Compound & Space group & System & Theory & Result \\
\hline
thortveitite-type In2Ge2O7 & C2/m & (110) surface, 16.0 Å film & optB86b-vdW & electron affinity (EA) 6.13 eV \\
In2Al5AsSbP5 & Cm & - & DFT (PBEsol) & ΔHf -0.37 eV per atom \\
thenardite (Na2SO4) & Fddd & N substituting for O, 1 in 16 & DFT (r2SCAN) & lattice parameter a 5.886 Å; b-axis lattice constant 9.780 Å; unit cell dimension c 12.29 Å; avg. dopant–NN distance 1.559 Å; relative change in mean atomic volume 1.185 % \\
Zn4HfSiO8 & I-4 & neutral interstitial zinc, supercell of 28 atoms & DFT (PBEsol) & calculated maximum bandgap in the neighbourhood of the Fermi energy 1.386 eV; calculated energy separation between the highest filled and lowest empty states 1.107 eV \\